Calculated properties

r2SCAN meta-GGA predicts that V6AuSn intermetallic (Amm2) has a partial DOS of V 3d states at EF per eV and V atom of 0.69, a partial DOS of Au 5d states at EF per eV and Au atom of 0.12, a partial DOS of Sn 5s states at EF per eV and Sn atom of 0.013 and a partial DOS of Sn 5p states at EF per eV and Sn atom of 0.093.
r2SCAN meta-GGA predicts that the sodium calcium rhenium oxide NaCa2ReO6 (P21/c) has a distance to the convex hull of 0.0 meV atom⁻¹, an energy of cohesion of 5.51 eV per atom, a density of 5.15 g/cc and a ΔEf with SOC of -2.518 eV per atom.
r2SCAN+rVV10 gives YKP2Se6 (P212121) a me* (DOS) of 1.2 m_0, a Nc at 300 K of 3.4e+19 cm⁻³, an energy separation to the next conduction band of 0.00 eV, an effective hole mass of 5.6 m_0, a density-of-states mass md* for holes of 5.7 m_0 and an effective density of states in the valence band at 300 K of 3.5e+20 cm⁻³.
HSE06 hybrid DFT gives the vanadium phosphide V2P5 (Pnma) a maximum absolute local magnetic moment on V (atomic-sphere integration) of 0.70 μB.
r2SCAN meta-GGA gives LaFeIn5 intermetallic (P4/mmm) a dNN(Fe–In) of 2.77 Å and a dNN(La–In) of 3.33 Å.
r2SCAN meta-GGA gives the scandium niobium silicide ScNbSi2 (P2/c) a reflectivity for light of wavelength 450 nm of 47 %, a reflectivity for light of wavelength 550 nm of 50 %, a reflectivity for light of wavelength 633 nm of 50 % and a reflectivity for light of wavelength 650 nm of 50 %.
r2SCAN meta-GGA predicts that CaGa5 intermetallic (Immm) has a ΔHf of -0.3 eV per atom.
r2SCAN+U predicts that the calcium chromium oxide Ca2CrO4 (C2) has an average volume per atom of 12 Å³/atom.